Calculated properties

Calculations on O on Cl's site in C8H14ClGaN6S2 in P-1 with r²SCAN+rVV10 with HSE06 band edges yield a (−/0) CTL above the VBM of 0.72 eV and a (−/0) CTL below the CBM of 1.56 eV.

Calculations on the V_Ba defect in TaBa3NaO6 in R-3c, rhombohedral with r²SCAN with HSE06 band edges yield a (2−/−) CTL above the VBM of 1.30 eV and a (2−/−) CTL below the CBM of 3.62 eV.

With r²SCAN with HSE06 band edges, we obtain for the H_i defect in triclinic CaGe2O5 a (−/+) CTL above the VBM of 4.13 eV and a (−/+) CTL below the CBM of 0.50 eV.

Calculations on the Li_Mg defect in Ga2MgSiAs4 in I-42m, tetragonal with r²SCAN with HSE06 band edges (remark: further charges may be stable) yield a (−/0) CTL above the VBM of 0.15 eV and a (−/0) CTL below the CBM of 1.40 eV.

Calculations on the Mg_As defect in monoclinic diarsenic triselenide (on the 4e position, fractional coordinates 0.37, 0.2, 0.76) with r²SCAN+rVV10 with HSE06 band edges (remark: further charges may be stable) yield a (−/+) CTL above the VBM of 0.52 eV and a (−/+) CTL below the CBM of 1.48 eV.

With r²SCAN with HSE06 band edges, we obtain for Cu on Dy's site in Dy3CuGeSe7 in P63 (remark: further charges may be stable; 4f levels left out) a (2−/−) CTL above the VBM of 1.11 eV and a (2−/−) CTL below the CBM of 0.92 eV.

Calculations on the C_As defect in CaAs in P-62m, hexagonal (on the 2e position, fractional coordinates 0, 0, 0.29) with HSE06 (remark: further charges may be stable) yield a (0/+) CTL above the VBM of 0.19 eV and a (0/+) CTL below the CBM of 0.20 eV.

Calculations on the N_O defect in indium pyrosilicate (In2Si2O7) in C2/m, monoclinic (on the 8j site with fractional coordinates 0.23, 0.16, 0.22) with HSE06 yield a (2+/3+) CTL above the VBM of 1.11 eV, a (2+/3+) CTL below the CBM of 3.61 eV, a (−/0) CTL above the VBM of 2.86 eV and a (−/0) CTL below the CBM of 1.85 eV.

Calculations on the Nb_Ti defect in TiHf2S6 in C2/m, monoclinic with HSE06 yield a (0/+) CTL above the VBM of 0.89 eV, a (0/+) CTL below the CBM of 0.42 eV, a (−/0) CTL above the VBM of 1.20 eV and a (−/0) CTL below the CBM of 0.11 eV.

With r²SCAN with HSE06 band edges, we obtain for the Se_P defect in SnZnP14 in Pnma, orthorhombic (crystallographic site 8d, x/a = 0.14, y/b = 0.05, z/c = 0.12) a (0/+) CTL above the VBM of 1.33 eV, a (0/+) CTL below the CBM of 0.56 eV, a (−/0) CTL above the VBM of 1.38 eV and a (−/0) CTL below the CBM of 0.51 eV.

Calculations on the Ge_P defect in cadmium tetraphosphide (CdP4) in P21/c, monoclinic (on the 4e position, fractional coordinates 0.4, 0.6, 0.1) with DD-RSH-CAM yield a (−/0) CTL above the VBM of 0.00 eV and a (−/0) CTL below the CBM of 0.98 eV.

Calculations on vanadium at the Be position in ordered BeTe0.5S0.5 in I-42d, tetragonal with r²SCAN with HSE06 band edges (remark: further charges may be stable) yield a (0/+) CTL above the VBM of 1.14 eV, a (0/+) CTL below the CBM of 1.85 eV, a (−/0) CTL above the VBM of 2.92 eV and a (−/0) CTL below the CBM of 0.07 eV.

Calculations on the H_i defect in β-beryllium monoxide with r²SCAN with HSE06 band edges yield a (−/+) CTL above the VBM of 5.55 eV and a (−/+) CTL below the CBM of 3.59 eV.

With r2SCAN, we obtain for the V_O-C_O associate in α-quartz silicon(IV) oxide in P3221, trigonal (remark: C_O–v_O(+2) has rearranged away from the named sites; the host may rearrange around C_O–v_O(+2); a lower state of C_O–v_O(+2) may be missing; C_O–v_O(+2) may not be converged; C_O–v_O(+1) has rearranged away from the named sites) a (+/2+) CTL above the VBM of 0.24 eV.

With r2SCAN, we obtain for the Te_As-Cu_Ga associate in zinc blende gallium monoarsenide a (−/0) CTL above the VBM of 0.18 eV.

Calculations on the Mg_Al defect in zinc blende aluminum monophosphide with r²SCAN with HSE06 band edges (remark: further charges may be stable) yield a (−/0) CTL above the VBM of 0.50 eV and a (−/0) CTL below the CBM of 1.79 eV.

With r²SCAN with HSE06 band edges, we obtain for the S_i defect in ScAgS2 in P-3m1, trigonal a (+/2+) CTL above the VBM of 0.08 eV, a (+/2+) CTL below the CBM of 1.86 eV, a (0/+) CTL above the VBM of 0.35 eV, a (0/+) CTL below the CBM of 1.59 eV, a (2−/0) CTL above the VBM of 1.76 eV and a (2−/0) CTL below the CBM of 0.17 eV.

Calculations on F on O's site next to a vacancy of Hf in monoclinic HfO2 in P21/c with HSE06 (remark: the host may rearrange around F_O–v_Hf(+2); a lower state of F_O–v_Hf(+2) may be missing; the host may rearrange around F_O–v_Hf(+1)) yield a (+/2+) CTL above the VBM of 0.55 eV and a (+/2+) CTL below the CBM of 5.14 eV.

Calculations on the Si_Al defect in Al2Ag2Te3Se in C2, monoclinic with DD-RSH-CAM (remark: further charges may be stable) yield a (−/+) CTL above the VBM of 1.79 eV and a (−/+) CTL below the CBM of 0.68 eV.

Calculations on the F_Se defect in Ge3SeS2 in P21/m, monoclinic with r²SCAN+rVV10 with HSE06 band edges yield a (−/+) CTL above the VBM of 0.52 eV and a (−/+) CTL below the CBM of 0.38 eV.

With HSE06, we obtain for the Li_Mg defect in ZnCdMg2O4 in I-42m, tetragonal (remark: further charges may be stable) a (0/+) CTL above the VBM of 0.46 eV, a (0/+) CTL below the CBM of 2.53 eV, a (−/0) CTL above the VBM of 0.67 eV and a (−/0) CTL below the CBM of 2.32 eV.

Calculations on the H_i defect in half-Heusler PdYSb in F-43m, cubic with r²SCAN with HSE06 band edges yield a (−/0) CTL above the VBM of 0.01 eV and a (−/0) CTL below the CBM of 0.42 eV.

With r2SCAN, we obtain for the Ca_Ga-As_N associate in wurtzite gallium mononitride (remark: As_N–Ca_Ga can rearrange into a lower defect) a (2+/3+) CTL above the VBM of -0.25 eV, a (+/2+) CTL above the VBM of 0.04 eV, a (0/+) CTL above the VBM of 0.09 eV and a (−/0) CTL above the VBM of 0.82 eV.

Calculations on the Zn_Si defect in zinc orthosilicate (Zn2SiO4) in I-42d, tetragonal with r²SCAN with HSE06 band edges (remark: further charges may be stable) yield a (2−/−) CTL above the VBM of 2.88 eV and a (2−/−) CTL below the CBM of 1.86 eV.

Calculations on the H_i defect in In2Ag2Te3S in C2, monoclinic with HSE06 yield a (0/+) CTL above the VBM of 1.05 eV and a (0/+) CTL below the CBM of 0.01 eV.

With r²SCAN+rVV10 with HSE06 band edges, we obtain for the C_O defect in zirconium(IV) molybdate (ZrMo2O8) in C2/m, monoclinic (on the 8j site with fractional coordinates 0.11, 0.24, 0.82) a (0/+) CTL above the VBM of 2.87 eV and a (0/+) CTL below the CBM of 1.42 eV.

Calculations on the C_O defect in MoIn6O12 in R-3, rhombohedral (Wyckoff position 18f (0.02, 0.18, 0.88)) with r²SCAN with HSE06 band edges yield a (3+/4+) CTL above the VBM of 2.84 eV and a (3+/4+) CTL below the CBM of 0.83 eV.

With r²SCAN with HSE06 band edges, we obtain for F on Se's site in Li2ZnSnSe4 in Pc (site 2a at 0.38 0.33 0.25) (remark: further charges may be stable) a (−/+) CTL above the VBM of 1.35 eV and a (−/+) CTL below the CBM of 1.22 eV.

Calculations on the H_i-Al_Sc associate in cubic scandium sesquioxide with HSE06 (remark: Al_Sc–H_i(-1) is lower with its parts further apart) yield a (−/+) CTL above the VBM of 3.96 eV and a (−/+) CTL below the CBM of 1.74 eV.

Calculations on Mg on Ga's site in SrGa2Si2O8 in C2/c (site 8f at 0.13 0.07 0.88) with HSE06 (remark: further charges may be stable) yield a (−/0) CTL above the VBM of 1.07 eV and a (−/0) CTL below the CBM of 4.79 eV.

Calculations on the V_S defect in SrBaGeS4 in P21/m, monoclinic (4f site at (0.5, 0.01, 0.25)) with DD-RSH-CAM (remark: further charges may be stable; By its imaginary polar vibration the perfect crystal would distort at 0 K, and these numbers are for the undistorted form) yield a (0/2+) CTL above the VBM of 1.84 eV and a (0/2+) CTL below the CBM of 2.47 eV.

Calculations on the S_F defect in burpalite (ZrCaNa2Si2O7F2) (on the 4e position, fractional coordinates 0.37, 0.13, 0.99) with r²SCAN with HSE06 band edges (remark: further charges may be stable) yield a (+/3+) CTL above the VBM of 1.53 eV, a (+/3+) CTL below the CBM of 5.21 eV, a (0/+) CTL above the VBM of 2.23 eV, a (0/+) CTL below the CBM of 4.50 eV, a (−/0) CTL above the VBM of 3.01 eV and a (−/0) CTL below the CBM of 3.73 eV.